Computed values

Calculations on the reaction H2* + O* → OH* + H* on Mo(321) with harmonic transition-state theory on RPBE//rev-vdW-DF2 yield a log10(kf/s⁻¹) at 200 °C, per site at unit coverages of 4.7, a log10(kf/s⁻¹) at 300 °C, per site at unit coverages of 6.1, a log10(kf/s⁻¹) at 400 °C, per site at unit coverages of 7.1 and a log10 kb (s⁻¹ per site, unit coverages) at 300 °C of 3.1.
With harmonic transition-state theory on optB88-vdW//rev-vdW-DF2, we obtain for cleavage of H from the cyclic adsorbate cyclo[C(C(C)(CH3))CHCHC(C)CHCH]*, leaving cyclo[C(C(C)(CH3))CHCC(C)CHCH]* and H*, on Ru(10-11) (remark: the same calculation in rev-vdW-DF2 missed its lab check on barriers) a log10(kf/s⁻¹) at 200 °C of 6.1, a log10(kf/s⁻¹) at 300 °C of 7.3, a log10(kf/s⁻¹) at 400 °C of 8.2 and a log10 kb (s⁻¹ per site, unit coverages) at 300 °C of 7.7.
With harmonic transition-state theory on optB88-vdW//rev-vdW-DF2, we obtain for the reaction Rh(C2H4)2(Cp)* → Rh(cyclo[CCHCHCHCH])(C2H4)2* + H* on Rh(111) precovered with 5.7 NH per nm² (surface cell area 1.57 nm²) (remark: the same calculation in rev-vdW-DF2 missed its lab check on clean surfaces' barriers; may be too fast, as any rise to the separated fragments isn't counted) a log10(kf/s⁻¹) at 200 °C of 4.1, a log10(kf/s⁻¹) at 300 °C of 5.7 and a log10(kf/s⁻¹) at 400 °C of 6.8.